Simulation summary

When a Ga atom (bonded to 4 O at 1.84 to 1.86 Å) in amorphous Ga-Zn oxide (Ga:Zn = 1:1) (defect-free, quenched sample 8) is calculated with r²SCAN with semicore states (remark: such values missed their lab check; a learned potential made the glass), the quadrupole coupling C_Q of ⁷¹Ga is 9.4 MHz.
We ran HSE06 on r²SCAN geometries on a Ga atom (bonded to 4 O; 3.53 Å from the defect) at interstitial H (charge -1; as H on metal; nearest metals In at 1.9 Å, In at 2.0 Å, In at 2.7 Å, In at 2.9 Å and In at 3.5 Å) in amorphous In-Ga-Zn oxide (In:Ga:Zn = 4:1:1) (remark: such values missed their lab check; a learned potential made the glass; usually not the lowest form at this charge) and found that its quadrupole coupling C_Q of ⁷¹Ga is 10.0 MHz.
When a Ga atom (bonded to 4 O at 1.83 to 1.92 Å) (the lower in coupling of 2 such) in amorphous In-Ga oxide (In:Ga = 1:1) (defect-free, quenched sample 7) is calculated with r²SCAN with semicore states (remark: such values missed their lab check; a learned potential made the glass), the quadrupole coupling C_Q of ⁷¹Ga is 17.3 MHz.
When a Ga atom (bonded to 4 O; 3.30 Å from the defect) at an O vacancy (charge +2; the missing O was bonded to 3 Ga; nearest metals Ga at 1.8 Å, Ga at 2.4 Å, Ga at 2.6 Å, Ga at 2.9 Å and Ga at 3.3 Å) in amorphous GaZnO_x (Ga/Zn = 5/1) is calculated with HSE06 on r²SCAN geometries (remark: such values missed their lab check; a learned potential made the glass; includes a lasting rearrangement of the glass), the quadrupole coupling C_Q of ⁷¹Ga is 19.3 MHz.
We ran r2SCAN on a Ga atom (bonded to 4 O and 1 H; to 4 O without the defect; 1.97 Å from the defect) at an O vacancy holding one H (charge -1; as H on metal; the missing O was bonded to 3 Ga; nearest metals Ga at 2.0 Å, Ga at 2.0 Å, Ga at 2.6 Å, Ga at 2.7 Å and Ga at 3.0 Å) in amorphous Ga2O3 (remark: such values missed their lab check; a learned potential made the glass; metals trap two of the electrons) and found that its quadrupole coupling C_Q of ⁷¹Ga is 31.1 MHz and its field-gradient asymmetry η is 0.74.
When a Ga atom (bonded to 4 O; 2.98 Å from the defect) at interstitial H (charge -1; as H on metal; nearest metals Zn at 1.7 Å, Ga at 1.8 Å, In at 2.6 Å, Ga at 3.0 Å and Zn at 3.0 Å) in amorphous In-Ga-Zn oxide (In:Ga:Zn = 2:1:3) is calculated with r2SCAN (remark: such values missed their lab check; a learned potential made the glass; usually not the lowest form at this charge), the quadrupole coupling C_Q of ⁷¹Ga is 13.9 MHz and the field-gradient asymmetry η is 0.76.
We ran LAK on r²SCAN geometries on a Ga atom (bonded to 4 O; 3.38 Å from the defect) at an O vacancy (charge 0; the missing O was bonded to 2 Ga and 1 Zn; nearest metals Zn at 1.5 Å, Ga at 1.6 Å, Ga at 1.8 Å, Ga at 3.1 Å and Ga at 3.3 Å) in amorphous GaZnO_x (Ga/Zn = 2/1) (remark: such values missed their lab check; a learned potential made the glass) and found that its quadrupole coupling C_Q of ⁷¹Ga is 12.8 MHz.
We ran LAK on r²SCAN geometries on a Ga atom (bonded to 4 O at 1.81 to 1.85 Å) in amorphous In-Ga-Zn oxide (In:Ga:Zn = 1:4:1) (defect-free, quenched sample 8) (remark: such values missed their lab check; a learned potential made the glass) and found that its quadrupole coupling C_Q of ⁷¹Ga is 14.0 MHz.